{"compound": "S diffusion along the Σ17 (410)[001] symmetric tilt grain boundary in fcc Cu", "method": "r2SCAN", "remark": "this method missed its lab check", "energy of the segregated solute minus that at its most stable site in bulk Cu [eV]": -1.04}